Calculated properties

Crystal  Symmetry  Case  Theory  Isotropic ¹¹B hyperfine coupling constant [MHz]  ¹¹B anisotropic hyperfine constant b (A∥ = a + 2b) [MHz]  ¹¹B quadrupolar coupling constant C_Q [MHz]  N↑ − N↓ in the atom's Voronoi cell [electrons]
BN  F-43m  interstitial N, charge 0, spin 1/2, about D2 symmetry, nucleus: B with 4 N at 1.56 to 1.58 Å, 2.87 Å from the atom with the most spin, mean of 4 alike  DD-PBE0 on HSE06 geometries  -0.36  0.71  -0.14  0.000